| formula | symmetry | case | method | remark | mean electron mass [m_e] |
|---|---|---|---|---|---|
| GaAlO3 | Cm | +1.6% biaxial strain in the (001) plane, other dimensions held | vdW-DF-C09 | - | 0.29 |
| trigonal Cd₃SeTe₂ | No. 156 | - | r2SCAN | - | 0.10 |
| rhombohedral GaBP₂ | No. 160 | - | PBEsol | - | 0.31 |
| trigonal CdZn₅STe₅ | No. 156 | - | PBEsol | doubtful: the gap is so narrow that the bands may be inverted | 0.09 |
| rhombohedral Li₂TaNbO₆ | No. 148 | - | PBE | - | 0.63 |
| tetragonal B₁₂PbSn | No. 123 | - | PBEsol | doubtful | 0.26 |
| trigonal HfZrSnO₆ | No. 156 | - | r²SCAN+rVV10 | - | 0.69 |
| orthorhombic ScB₇N₈ | No. 38 | - | LDA | - | 1.24 |